Task: estimate the r²SCAN+U result for UCuF6 (P-1).
Answer: computed bandgap energy 0.28 eV

Task: estimate the r²SCAN+U result for Na3Sc3CrO8 (R-3m).
Answer: computed bandgap energy 0.98 eV